Simulation summary

DFT (r2SCAN) predicts that Sc3Fe (No. 62) has a distance between the nearest scandium and iron atoms of 2.58 Å.
DFT (r2SCAN) predicts that Y2Ru4IrB4 (No. 69) has a distance between the nearest ruthenium and boron atoms of 2.10 Å, a distance between the nearest iridium and boron atoms of 2.18 Å and a distance between the nearest yttrium and ruthenium atoms of 3.02 Å.
r2SCAN+rVV10 predicts that C2H6NO4RbS2 (No. 14) has a distance between the nearest carbon and hydrogen atoms of 1.09 Å, a distance between the nearest oxygen and sulfur atoms of 1.46 Å, a distance between the nearest nitrogen and sulfur atoms of 1.58 Å and a distance between the nearest rubidium and oxygen atoms of 2.86 Å.
r2SCAN+rVV10 predicts that LiAcCl4 (I41/a) has a distance between the nearest lithium and chlorine atoms of 2.38 Å and a distance between the nearest actinium and chlorine atoms of 2.96 Å.
DFT (r2SCAN) predicts that Mg16Al12S (R3m) has a distance between the nearest magnesium and sulfur atoms of 2.52 Å, a first-neighbor distance r(Al–Al) of 2.65 Å, a distance between the nearest magnesium and aluminum atoms of 2.85 Å and a first-neighbor distance r(Mg–Mg) of 2.99 Å.
DFT (r2SCAN) predicts that NaLiCdF4 (No. 74) has a distance between the nearest lithium and fluorine atoms of 1.94 Å, a distance between the nearest cadmium and fluorine atoms of 2.19 Å and a distance between the nearest sodium and fluorine atoms of 2.27 Å.
DFT (r2SCAN) gives Rb5YbO4 (No. 59) a distance between the nearest ytterbium and oxygen atoms of 2.12 Å and a distance between the nearest rubidium and oxygen atoms of 2.79 Å.
DFT (r2SCAN) gives LiAgCaCl4 (No. 74) a distance between the nearest silver and chlorine atoms of 2.54 Å, a distance between the nearest lithium and chlorine atoms of 2.58 Å and a distance between the nearest calcium and chlorine atoms of 2.71 Å.
r2SCAN+rVV10 gives SrAg2MgCl6 (No. 146) a distance between the nearest magnesium and chlorine atoms of 2.51 Å, a distance between the nearest silver and chlorine atoms of 2.63 Å and a distance between the nearest strontium and chlorine atoms of 2.84 Å.
DFT (r2SCAN) gives Sr2BiRuO6 (No. 14) a distance between the nearest ruthenium and oxygen atoms of 1.97 Å, a distance between the nearest bismuth and oxygen atoms of 2.31 Å and a distance between the nearest strontium and oxygen atoms of 2.50 Å.
DFT (r2SCAN) gives Ta11Al4 (No. 10) a first-neighbor distance r(Ta–Ta) of 2.55 Å, a distance between the nearest tantalum and aluminum atoms of 2.67 Å and a first-neighbor distance r(Al–Al) of 2.69 Å.
DFT (r2SCAN) gives Hf3ZnAl2 (P4/mmm) a distance between the nearest hafnium and zinc atoms of 2.89 Å and a distance between the nearest hafnium and aluminum atoms of 2.95 Å.
DFT (r2SCAN) predicts that Pt4AuIn (P21/m) has a first-neighbor distance r(Pt–Pt) of 2.80 Å, a distance between the nearest platinum and gold atoms of 2.81 Å and a distance between the nearest platinum and indium atoms of 2.81 Å.
r2SCAN+rVV10 predicts that C20H14ClNO3 (P-1) has a distance between the nearest hydrogen and oxygen atoms of 1.00 Å, a distance between the nearest hydrogen and nitrogen atoms of 1.01 Å, a distance between the nearest carbon and hydrogen atoms of 1.08 Å, a distance between the nearest carbon and oxygen atoms of 1.24 Å, a distance between the nearest carbon and nitrogen atoms of 1.37 Å and a first-neighbor distance r(C–C) of 1.38 Å.
DFT (r2SCAN) gives V6NiPt (No. 200) a first-neighbor distance r(V–V) of 2.31 Å, a distance between the nearest vanadium and nickel atoms of 2.63 Å and a distance between the nearest vanadium and platinum atoms of 2.65 Å.
DFT (r2SCAN) predicts that Li2ScOsO6 (No. 14) has a distance between the nearest osmium and oxygen atoms of 1.87 Å, a distance between the nearest lithium and oxygen atoms of 1.98 Å and a distance between the nearest scandium and oxygen atoms of 2.07 Å.